First-principles data

compound, symmetry, theory, G_VRH [GPa], aggregate Young's modulus Y (VRH) [GPa], elastic constant C11 [GPa], elastic constant C12 [GPa], elastic constant C13 [GPa], elastic constant C33 [GPa]
hexagonal HfMnPd6, P6_3/mmc, PET-OMat-S (machine-learned potential), 58.01, 157.7, 238.7, 160.2, 139.3, 330.2
orthorhombic BaAgO2, Cmmm, MACE-MPA-0 (machine-learned potential), 42.42, 107.1, 169.8, 64.34, 31.37, 109.5